* Hf2 S1 Se4 Te1 Zr1 [Cm, monoclinic]: r²SCAN+D3(BJ) mean atomic volume 25.9 Å³ per atom
* lanthanum yttrium oxide LaYO3, (010) film, thickness ≈ 8 Å, indices referred to the ordered cell: HSE06@PBE calculated band-gap energy 4.31 eV
* OsSb2 [Pnnm], Si substituting for Sb, 1 in 16: PBE a-axis length 5.991 Å, b 6.722 Å, unit cell dimension c 3.232 Å, ⟨d⟩ from the doped site to its 6 NNs 2.798 Å, volume change per atom -1.516 %
* B1 P1, sheet: PBE ionization potential 5.13 eV
* Ga1 S1 Se1 Tl1 [P3m1, trigonal], V_{S}^0 (next to 3 Tl), relative to the pure elements, supercell of 32 atoms: LDA (remark: doubtful: it includes the strain energy of another functional's geometry) defect formation energy 1.67 eV
* As1 Si1 Ta1 [P4/nmm, tetragonal], As_{i}^0, relative to the pure elements, supercell of 24 atoms: LDA (remark: doubtful: it includes the strain energy of another functional's geometry) defect formation energy 6.50 eV
* Hg1 Mg3 S2 Se2 [P3m1, trigonal]: PBEsol calculated width of the largest electronic gap close to E_F 1.072 eV, calculated HOMO-LUMO gap 1.072 eV
* Li9Bi2Sb [Immm], (001) surface, 7.0 Å film: r2SCAN surface energy γ 0.58 J/m^2
* hafnium cobalt nickel silicide HfCoNiSi2 [C2/m, monoclinic], Zn_{Co}, substituted fraction x = 1/6: PBEsol density of states within about 0.4 eV of the Fermi energy 0.563 states/eV per atom, spin polarization P close to the Fermi level -0.37 %, maximum local spin moment 0.132 μ_B
* gallium phosphide GaP, (110)-oriented surface, 11.7-Å-thick slab: PBEsol calculated band-gap energy 1.12 eV [measured: bulk GaP (F-43m): band gap 2.24 eV (300 K)]
* ordered Hf0.5Zr0.5N [P-3m1, trigonal]: PBEsol density of states within about 0.4 eV of the Fermi energy 0.318 states/eV per atom
* titanium tantalum niobium oxide Ti2TaNbO8 [Immm, orthorhombic]: PBEsol mean atomic volume 11.1 Å³ per atom
* cristobalite-like GeSe2 [I-42d, tetragonal], (110)-oriented surface, 10.2-Å-thick slab: HSE06@PBE ionization potential 6.69 eV
* NaCl-type TbN: WC magnetization M 3.03 Bohr magnetons per atom [measured: saturation moment per atom 3.15 μB (0 K)]
* WReS3Te [P21/m], sheet, 1 layer: LDA (remark: doubtful) WF 4.92 eV
* lithium aluminum tin oxide LiAlSn2O6 [R3, rhombohedral], V_{Li}^0, supercell size: 40 atoms: PBEsol total magnetization of the cell 1 μ_B, maximum local spin moment 0.149 μ_B
* ordered Mg0.25Zn0.75O [Pm-3m, cubic], V_{Zn}^0, supercell size: 32 atoms: PBEsol (remark: doubtful) total magnetization of the cell 0.332 μ_B, maximum local spin moment 0.029 μ_B
* ThHf3Pd12 intermetallic [P-3m1, trigonal]: r2SCAN calculated band-gap energy 0.00 eV
* Heusler VMn2Al [Fm-3m, cubic], Sn_{Al}, substituted fraction x = 1/8: PBEsol (remark: doubtful) a-axis length 5.769 Å, ⟨d⟩ from the doped site to its 8 NNs 2.563 Å, volume change per atom 1.378 %
* CdI2-type FeBr2, sheet, 2 layers thick: LDA density of states within about 0.2 eV of the Fermi energy 0.870 states/eV per atom, spin polarization P close to the Fermi level -99.98 %, maximum local spin moment 3.410 μ_B
* ZrTiSn2S8 [C2/m], neutral Sn vacancy, 24-atom cell, from the pure elements: LDA (remark: doubtful: it includes the strain energy of another functional's geometry) defect formation energy 2.44 eV
* yttrium scandium aluminum oxide Y2ScAlO6 [P-6m2, hexagonal], (11-20)-oriented surface, 5.3-Å-thick slab: LAK ionization potential 5.13 eV
* yttrium scandium indium nitride YScInN3 [P3m1, trigonal], (11-20)-oriented surface, 5.0-Å-thick slab: PBE surface energy γ 2.11 J/m^2
* cadmium iodide CdI2 [R-3m, rhombohedral], sheet, 1-layer-thick film: CHGNet 0.3.0+D3(BJ) (machine-learned potential) cleavage energy 0.22 J/m^2
* TiNbAlC [P-6m2], neutral Ti vacancy, under +0.5% of biaxial strain in the (0001) plane, 32-atom cell: PBEsol density of states within about 0.4 eV of the Fermi energy 0.384 states/eV per atom
* As1 In3 P1 Sb1 [P3m1, trigonal]: MACE-MPA-0 (machine-learned potential) mean atomic volume 30.7 Å³ per atom
* CdCl2-type CoCl2, sheet, 2 layers thick: LDA maximum local spin moment 2.451 μ_B
* ordered Cd0.4Zn0.6S [Cm, monoclinic]: PBEsol a-axis length 6.766 Å, b 3.906 Å, unit cell dimension c 16.33 Å
* Ba1 O6 Sr1 Ti1 Zr1 [Pmmm, orthorhombic]: rigid-ion Morse (force field) compression modulus 172 GPa
* C2 Ge1 Si2 Sn1 [I-4m2, tetragonal]: PBEsol density of states within about 0.4 eV of the Fermi energy 0.165 states/eV per atom
* beta-LiAsSe2, (010)-oriented surface, 8.1-Å-thick slab: PBEsol mean nearest-neighbour (NN) spacing 2.436 Å, height difference between the highest and lowest nuclei in the film 5.539 Å, minimum atomic pair distance r_min 2.321 Å
* PdFe3 intermetallic [Fm-3m, cubic], (110)-oriented surface, 8.3-Å-thick slab: PBE calculated band-gap energy 0.00 eV